Calculated properties

According to HSE06 ΔSCF on r2SCAN+rVV10 geometries, an O atom (in C5H14OSbSiTe; bonded to C and Sb; accepting an H bond from O) of the adsorbed product of the step O-Sb(OEt)2* + Te(SiMe3)2 → O-Sb(OEt)(Te(SiMe3))* + SiMe3(OEt) (earlier: Sb(OEt)3 binds at O-H and loses OEt as EtOH) on α-cristobalite SiO2(101) with 4.9 single silanols per nm² (coverage 0.61 per nm²) (remark: its lab check passed, but had no case like this; the product may have lower forms; less sure, as electrons probably drifted into a level that the hole pulls down) has an O 1s BE (vs. E_vac of the adsorbate-free surface, one-point calibration to experiment) of 537.12 eV and an EB(O 1s) − EB(substrate O 1s) of -0.84 eV.

According to r2SCAN meta-GGA, Re replacing Al (Re_Al) in wurtzite AlN (spin magnetic moments of 0 and 1 μB in charge states +4 and +3, respectively) (remark: an unsure charge correction; one charge would lose its carrier to a band; such values missed their lab check) has a luminescence band width at 0 K for capture of an electron by the defect with charge +4 of 0.54 eV.

According to ωB97M-V//ωB97X-D3(BJ), the gas-phase dissociation MgCp(NEt2)⁺ → Mg(NEt2) + Cp⁺ (remark: not checked against measurements) has a 0 K dissociation energy of 5.28 eV.

At the optB88-vdW//rev-vdW-DF2 level, the elementary step TaCl5* → TaCl4* + Cl* on the Si termination of TaSi2(10-12) at 13.8 nm⁻² H precoverage (simulation cell of 1.53 nm² in the surface plane) (remark: the same calculation in rev-vdW-DF2 missed its lab check on clean surfaces' barriers; the surface itself rearranges; it binds differently on the clean surface) shows an ETS(covered) − ETS(clean), both relative to the gas phase of 1.22 eV.

According to DD-PBE0, interstitial H in non-crystalline In-Si oxide of metal ratio In:Si = 14:1 (realization no. 2 of the 152-atom cell, electron chemical potential at the CBM, atomic reference ½H2) (remark: a learned potential made the glass; the activation energy is too high, to judge by measurements on In-Ga-Zn oxides) has a ΔEf(min) + ΔEm(long-range) for charge state +1 of 0.11 eV.

At the DD-RSH-CAM level, W replacing La (W_La) in cubic La2O3 (space group Ia-3) (Wyckoff position 24d, coordinated by 6 O at an average distance of 2.45 Å) shows an E_ZPL (hole capture, initial charge +2) of 4.03 eV, an E_rel (h⁺ capture at q = +2) of 1.24 eV, an average phonon energy for hole capture in charge state +2 of 75 meV, a Huang–Rhys factor (lower bound) for hole capture in the +2 charge state of 16.4, a classical activation energy for non-radiative capture of a hole by the defect with charge +2 of 1.57 eV and a photoluminescence peak energy for radiative recombination of a valence-band hole with the defect in charge state +2 of 2.79 eV.

According to optB88-vdW//rev-vdW-DF2, the reaction Ti(CH3CH(CH3)O)* → Ti(CH3CH(CH2)O)* + H* on Si/Ti-terminated C54-TiSi2(131) (axes a < b < c) (remark: the same calculation in rev-vdW-DF2 missed its lab check; the barrier may be too low, as DFT didn't follow the whole path) has an activation barrier relative to the adsorbed reactant of 0.64 eV.

At the binary-encounter-Bethe (BEB) theory on G0W0 levels//ωB97X-D3(BJ) level, gaseous PdBr (name: palladium monobromide) (remark: not checked against measurements) shows a Maxwellian electron-impact ionization rate coefficient at Te = 2 eV of 5.7e-16 m³/s, a Maxwellian electron-impact ionization rate coefficient at Te = 3 eV of 4e-15 m³/s, a Maxwellian electron-impact ionization rate coefficient at Te = 5 eV of 2.2e-14 m³/s and a Maxwellian electron-impact ionization rate coefficient at Te = 10 eV of 9.4e-14 m³/s.

At the HSE06 on r2SCAN geometries level, an O atom (bonded to 4 Zn; 2.71 Å from the defect) at interstitial H (charge +1; as a hydroxyl; nearest metals Zn at 2.4 Å, Zn at 2.5 Å, Zn at 2.5 Å, In at 2.8 Å and Zn at 2.9 Å) in amorphous In-Zn oxide (In:Zn = 2:1) (remark: such values missed their lab check; a learned potential made the glass) shows a ¹⁷O NMR quadrupolar coupling parameter C_Q of 1.76 MHz.

At the RPBE level, Co diffusion along the Σ13 (510)[001] symmetric tilt grain boundary in fcc Cu (remark: the same calculation in r2SCAN missed its lab check) shows an activation enthalpy of diffusion in the [001] direction, including any defect formation enthalpy of 0.38 eV, an activation enthalpy of diffusion in the [1-50] direction, including any defect formation enthalpy of 1.32 eV, an activation energy difference relative to bulk diffusion, along the easiest direction of -1.46 eV and a Qgb − Qv + E_seg (minimum over directions, E_seg < 0 for segregation) of -1.38 eV.

At the RPBE on r2SCAN geometries level, the recoil ejection of Si from the surface of reconstructed, unterminated β-Si3N4(0001) slab (Si recoil perpendicular to and away from the surface, site 0.66 Å below the outermost atom, 3 Si–N surface bonds, cell area 1.50 nm², 0 K) (remark: not checked against measurements) shows an unrelaxed removal energy of neutral Si (all atoms fixed) of 12.21 eV.

According to LAK on r2SCAN geometries, an O atom (bonded to 2 In and 1 Ga; 2.87 Å from the defect) at an O vacancy holding one H (charge +1; as H on metal; the missing O was bonded to 2 Ga and 1 Zn; nearest metals Ga at 1.8 Å, Zn at 1.9 Å, Ga at 2.8 Å, Ga at 3.2 Å and In at 3.5 Å) in amorphous indium gallium zinc oxide with an atomic ratio of In:Ga:Zn = 10:1:1 (remark: such values missed their lab check; a learned potential made the glass) has a ¹⁷O NMR quadrupolar coupling parameter C_Q of 4.48 MHz.

According to binary-encounter-Bethe (BEB) theory on G0W0 levels//ωB97X-D3(BJ), gaseous YFCl2 (name: dichlorofluoroyttrium) (remark: not checked against measurements) has a total EI cross section (100 eV) of 11.8 Å², a total EI cross section (200 eV) of 9.41 Å², a total EI cross section (500 eV) of 5.57 Å² and a total EI cross section (1000 eV) of 3.38 Å².

At the HSE06-D3(BJ)//r2SCAN+rVV10 level, the reaction SiH(NMe2)3 → SiH(NMe2)2* + NMe2* (dissociative adsorption) on bare monoclinic HfO2(-111) (1.31 nm² cell) (remark: not checked against measurements) shows an adsorption energy before reaction (negative if bound) of -2.17 eV, a reaction energy with the separated reactants as the zero of energy, to the product of -2.29 eV and an energy change from the separated reactants to the product, at the best site located of -2.89 eV.

According to r2SCAN with half a core hole, an O atom (neighbours Ga at 1.86 Å (which has 4 O), Ga at 1.96 Å (3 O), In at 2.14 Å (6 O); 2.28 Å from the defect) at an O vacancy (charge 0; the missing O was bonded to 3 Ga; nearest metals Ga at 1.2 Å, Ga at 1.7 Å, Ga at 3.0 Å, Zn at 3.1 Å and Ga at 3.5 Å) in amorphous indium gallium zinc oxide with an atomic ratio of In:Ga:Zn = 1:4:1 (broadening width 1 eV, energies corrected to reproduce the experimental peak in ZnO) (remark: not checked against measurements; a learned potential made the glass) has a cross section at the 1st of 3 maxima in the O K-edge NEXAFS spectrum of 1.31 Mb, an O K-edge absorption cross section at the 2nd of 3 peaks of 1.00 Mb and a photoabsorption cross-section σ at the 3rd of 3 O K-edge peaks of 0.52 Mb.

At the ωB97M-V//ωB97X-D3(BJ) level, gaseous CoCp(SMe2)⁺ (cation of: (cyclopentadienyl)(dimethyl sulfide)cobalt) shows a GS spin multiplicity of 4.

According to HSE06 hybrid DFT, a Si atom (bonded to 3 Si at 2.35 to 2.36 Å; 0.0 Å from the defect's centre; 0.7 Å into the Si from the interface) at a Si dangling bond (backed by three Si, a centre of the Pb family) (charge -1; 0.7 Å into the Si from the interface) in a stack of SiO2/Si(111) (remark: one small model of the interface) has a q_IAO(Si) in the ground state of -0.26 e.

At the harmonic transition-state theory on r2SCAN+rVV10//rev-vdW-DF2 level, MoCl5(ads) → MoCl4(ads) + Cl(ads) on tetragonal MoSi2(112) (Si termination, Cl precoverage 6.5 nm⁻²) (simulation cell of 1.24 nm² in the surface plane) (remark: the same calculation in rev-vdW-DF2 missed its lab check on clean surfaces' barriers; the surface itself rearranges; the layer rearranges into a higher form than its reference, and a lower one may exist; an adsorbed state may be short-lived; the barrier may be far too high, as the path may not begin at the reactant's lowest pose; the saddle has no imaginary mode on a rigid slab; may include a further rebuilding of the surface; the saddle is mainly another motion than the bond's breaking; may be too fast, as any rise to the separated fragments isn't counted; further bonds break past the saddle) shows a log10(kf/s⁻¹) at 200 °C of -11.4, a log10(kf/s⁻¹) at 300 °C of -7.7 and a log10(kf/s⁻¹) at 400 °C of -5.1.

At the TASK level, a Ga vacancy near the interface of SiO2 on the polar faces of Al0.25Ga0.75N (1.2 Å deep in Al0.25Ga0.75N from interface 2, the N-polar (000-1) face of Al0.25Ga0.75N in contact with SiO2, 4-fold N coordinated) (remark: one site in one model; shallow levels aren't counted; the defect moves or rebonds away from this site; includes a wider rearrangement of the stack) shows a charge state with minimum formation energy at the Al0.25Ga0.75N VBM of 3 e and a q(EF = E_CBM), Al0.25Ga0.75N of -3 e.

According to rev-vdW-DF2//r2SCAN+rVV10, the reaction Ti(Me2amd)* + 3 F* → Ti vacancy + TiF3(Me2amd)(g) (Me2amd = N,N'-dimethylacetamidinate) at a top Ti atom (originally bonded to 4 O and 2 F) on fluorinated anatase TiO2(101) carrying 10.3 F/nm² (lateral cell area of 1.16 nm²) (remark: not checked against measurements) has an energy cost of releasing the etch product from the surface into the gas phase of 3.02 eV.

At the r2SCAN+rVV10//rev-vdW-DF2 level, NbF5* + Si* → NbF4* + SiF* at the Si-terminated (10-12) facet of NbSi2 with 13.7 Si per nm² already preadsorbed (simulation cell of 1.53 nm² in the surface plane) (remark: the same calculation in rev-vdW-DF2 missed its lab check on clean surfaces' barriers; the layer has a lower arrangement that the search missed; the surface itself rearranges) shows an ETS(covered) − ETS(clean), both relative to the gas phase of 0.00 eV.

At the LDA on r2SCAN+rVV10 geometries level, a shorted capacitor of polar (Pca21) Hf0.5Zr0.5O2 (001) between Ti-ended TiN(111) electrodes (8 cation planes thick, ordered alloy, rock-salt TiN strained to fit the film, abrupt single-domain model, polarization counted from cubic fluorite, with Mo in place of the metal of the electrode's first plane at its top interface, polarized toward the top interface) (remark: not checked against measurements) shows an internal electric field along the film normal (positive along the polarization) of 5.0 MV/cm.

According to PBE0-D3(BJ)//ωB97X-D3(BJ), the gas-phase protolysis Al(CH3)3 + HBr → Al(CH3)2Br + CH4 (remark: the same calculation in ωB97M-V missed its lab check on activation energies) has a 298 K activation enthalpy for the singlet channel measured from the separated-reactant asymptote of -17.6 kJ mol⁻¹.

At the HSE06 hybrid DFT level, a Si–Mn defect pair (Si_Ga–Mn_Ga) in wurtzite GaN (charge +1, spin 2, about Cs symmetry, nucleus: Si with 4 N at 1.75 to 1.79 Å, part of the defect, 3.2 Å from the atom with the most spin) (remark: the isotropic part lacks core polarization) shows an isotropic hyperfine interaction with the ²⁹Si nucleus of -2.77 MHz and a silicon-29 dipolar hyperfine coupling constant (A∥ − A_iso)/2 of -0.46 MHz.

According to r2SCAN+rVV10, a shorted metal-ferroelectric-metal structure of Pca2_1 Hf0.5Zr0.5O2(001) with W(110) as top and bottom electrodes (8 cation planes, ordered alloy, strained bcc W (film lattice), abrupt monodomain, P vs cubic fluorite, top interface with 100% V outermost cations and +1/2 O per outermost cation, P away from the top interface) (remark: the same calculation in HSE06 missed its lab check; sensitive to spin) has an electron SBH at the interface on the tail side of the polarization vector of 2.05 eV, a conduction-band offset from the electrode Fermi level (P toward the interface) of 2.03 eV, a hole barrier Φh at the interface with negative bound polarization charge of 2.60 eV and an EF − EV at the interface that the polarisation points towards of 2.62 eV.

According to HSE06 on r2SCAN geometries, an O atom (bonded to 3 In and 1 Ga; 3.98 Å from the defect) at interstitial H (charge -1; as H on metal; nearest metals In at 1.9 Å, In at 2.2 Å, Ga at 2.8 Å, Zn at 2.9 Å and In at 2.9 Å) in amorphous In-Ga-Zn oxide (In:Ga:Zn = 3:1:1) (remark: such values missed their lab check; a learned potential made the glass; usually not the lowest form at this charge) has a ¹⁷O NMR quadrupolar coupling parameter C_Q of -1.45 MHz.

According to PBEsol on rescaled r2SCAN geometries, a freestanding 2.84 nm (111) film of ScAl2 (space group Fd-3m) (slab of 25 atomic planes cleaved to leave Al 1.64 Å above the underlying Sc plane on each face, conduction along [1-21] at 300 K) (remark: not checked against measurements) has a Sharvin conductance per width GSh/W at a Fermi-level offset of -0.2 eV of 17.5 G₀/nm, a Sharvin conductance per width GSh/W at a Fermi-level offset of -0.1 eV of 17.8 G₀/nm, a Sharvin conductance per width GSh/W at a Fermi-level offset of +0.1 eV of 13.3 G₀/nm and a Sharvin conductance per width GSh/W at a Fermi-level offset of +0.2 eV of 11.8 G₀/nm.

According to LAK on r2SCAN geometries, an O atom (neighbours Ga at 1.81 Å (which has 4 O), In at 2.05 Å (6 O), In at 2.08 Å (6 O); 3.52 Å from the defect) at an O vacancy (charge +2; the missing O was bonded to 2 In and 1 Ga; nearest metals Ga at 1.9 Å, In at 2.5 Å, In at 2.8 Å, In at 3.2 Å and In at 3.6 Å) in amorphous In-Ga-O with In:Ga = 2:1 (remark: such values missed their lab check; a learned potential made the glass; includes a lasting rearrangement of the glass) has a ¹⁷O NMR quadrupolar coupling parameter C_Q of 4.28 MHz and an asymmetry ηQ of the quadrupole coupling tensor of 0.16.

According to BEEF-vdW on rescaled rev-vdW-DF2 geometries, F diffusion into the Al-terminated θ-CuAl2(001) surface (1.4 F atoms/nm², from the lowest-energy site within 2.15 Å below the surface to the lowest-energy site at a depth of 2.15–5 Å) (remark: not checked against measurements) has an overall energy barrier without zero-point correction of 0.48 eV.

At the DD-PBE0 on HSE06 geometries level, Ca on Al's site next to interstitial Cu in alpha-Al2O3 (space group R-3c) (charge +2, spin 1, about C1 symmetry, nucleus: O with 1 Cu at 1.92 Å and 4 Al at 1.95 to 2.11 Å, 1.92 Å from the atom with the most spin) shows an isotropic hyperfine parameter a for ¹⁷O of -20.2 MHz, a uniaxial hyperfine constant b of the oxygen-17 nucleus (A∥ = a + 2b) of -15.0 MHz, an e²qQ/h for ¹⁷O of -3.62 MHz and a N↑ − N↓ in the atom's Voronoi cell of 0.157 electrons.

At the r2SCAN molecular dynamics level, one impact of a neutral 50 eV Ar atom on uncovered TiN(100) substrate (normal incidence (polar angle 0°), impact parameter 0.1 Å to the highest atom (N), 0.10 Å to top N and 0.10 Å to Ti 2.2 Å below the top, slab temperature 0 K, depths below the host's topmost atom, negative above) (remark: one trajectory, not a mean) shows an instantaneous penetration depth of the projectile at 26.3 fs of -0.30 Å, an instantaneous penetration depth of the projectile at 48.5 fs of 0.08 Å, an instantaneous penetration depth of the projectile at 112.3 fs of -0.87 Å, an instantaneous penetration depth of the projectile at 143.1 fs of -2.17 Å, an instantaneous penetration depth of the projectile at 167.1 fs of -3.40 Å and an instantaneous penetration depth of the projectile at 191.2 fs of -4.69 Å.

According to harmonic transition-state theory on rev-vdW-DF2, Si3H8(a) → SiH3SiH2SiH2(a) + H(a) on Si-terminated t-WSi2(112) predosed to a coverage of 12.9 O atoms/nm² (simulation cell of 1.24 nm² in the surface plane) (remark: this method missed its lab check on clean surfaces' barriers; the surface itself rearranges; it may split as it lands; may include a further rebuilding of the surface) has a log10(kf/s⁻¹) at 200 °C of 0.0, a log10(kf/s⁻¹) at 300 °C of 2.2 and a log10(kf/s⁻¹) at 400 °C of 3.8.